Simulation summary

[PBEsol] monoclinic MnFeCo3PtNi2 (P2/m, No. 10), +3.6% biaxial strain in (001), no Poisson relaxation: mean nearest-neighbor separation = 2.491 Å, shortest Fe–neighbor distance in the first coordination shell = 2.542 Å, maximum first-shell Fe–neighbour separation r_max = 2.623 Å
[r2SCAN] Lu3Se2S (Immm), on the lattice of Sc3Se2S: mean nearest-neighbor separation = 2.628 Å, average distance from the Lu site to its 6 nearest neighbors = 2.701 Å
[r2SCAN] tetragonal Ti2NbSb (P4/mmm, No. 123), at the lattice parameters of Hf2NbSb: mean nearest-neighbor separation = 2.988 Å, average distance from the Ti site to its 10 nearest neighbors = 3.027 Å
[r2SCAN] MnRh2Cd4 (P4/mmm): mean nearest-neighbor separation = 2.736 Å, cell length a = 4.440 Å, c-axis lattice parameter = 6.589 Å, average distance from the Cd site to its 12 nearest neighbors = 2.990 Å
[HSE06+D3] LaH2Br (R-3m), +1.5% shear strain between [11-20] and [0001]: mean nearest-neighbor separation = 2.523 Å, shortest H–neighbor distance in the first coordination shell = 2.334 Å, maximum first-shell H–neighbour separation r_max = 2.692 Å
[r2SCAN] tetragonal CdIr2Ga2 (P4/mbm, No. 127), at the lattice parameters of MgIr2Ga2: mean nearest-neighbor separation = 2.594 Å, average distance from the Cd site to its 14 nearest neighbors = 2.974 Å
[r2SCAN] orthorhombic CoPtNiSi3 (Pmm2, No. 25), -3.6% axial strain along [100] at fixed cross-section: mean nearest-neighbor separation = 2.293 Å, shortest Si–neighbor distance in the first coordination shell = 2.216 Å, maximum first-shell Si–neighbour separation r_max = 3.081 Å
[r2SCAN] monoclinic In3Ga4AlAs8 (Pm, No. 6), +2% biaxial strain in (010), no Poisson relaxation: mean nearest-neighbor separation = 2.519 Å, shortest In–neighbor distance in the first coordination shell = 2.613 Å, maximum first-shell In–neighbour separation r_max = 2.683 Å